First-principles data

- amorphous InGaZnO₄ generated with a cooling rate of 270 K/ps, Ga atom (bonded to 4 O; 3.42 Å from the defect) at interstitial H (charge +1; as a hydroxyl; nearest metals In at 2.5 Å, Zn at 2.5 Å, Zn at 2.7 Å, Zn at 2.7 Å and In at 2.7 Å): r²SCAN (remark: not checked against measurements; a learned potential made the glass; without the cell's charged background, about 0.2 eV higher per unit of positive charge; with the core hole its sign may differ) initial-state Ga 1s binding-energy shift (relative to its element's mean in the defect-free film) -0.14 eV, initial-state Ga 1s binding-energy shift (relative to the same atom without the defect) 0.08 eV